Simulation summary

1. SrCaPtGa (Amm2, #38): r2SCAN principal component of the electric field gradient at the platinum site 23.0 ×10²¹ V/m², EFG asymmetry (Pt) 0.67
2. R3m Sb2TeSe2(0001) on R-3c AlF3(01-12): r2SCAN+rVV10 interfacial dipole energy -0.22 eV
3. Bi$_{3}$AsS$_{3}$ (P2$_{1}$/m, #11), electrons as charge carriers: HSE06 + spin-orbit coupling 900 K Seebeck coefficient when doped to 1e+18 carriers per cubic centimeter 8 μV/K
4. Mn$_{2}$Co$_{2}$NiPtGa$_{2}$ (P$\bar{4}$m2, #115): r2SCAN principal component of the electric field gradient at the platinum site 1.25 ×10²¹ V/m², EFG asymmetry (Pt) 0.00
5. Ta$_{4}$FePt (P4/mcc, #124): r2SCAN + spin-orbit coupling orbital contribution to the Fe magnetic moment with spins oriented along the c axis 0.055 μB, orbital contribution to the Pt magnetic moment with spins oriented along the c axis 0.012 μB
6. CaLaY$_{2}$Co (P4/mmm, #123): r2SCAN net magnetic moment μ 0.00 μB per atom
7. Sr2MgUO6 (P2_1/c, No. 14), Mg vacancy (V_Mg): r2SCAN with HSE06 band edges (remark: further charges may be stable) E(+4/+2) - E$_{VBM}$ 0.07 eV, E$_{CBM}$ - E(+4/+2) 3.97 eV, E(+2/+1) - E$_{VBM}$ 0.57 eV
8. ZrMnSb$_{2}$ (C2/m, #12): r2SCAN Curie-Weiss temperature θ$_{CW}$ -144 K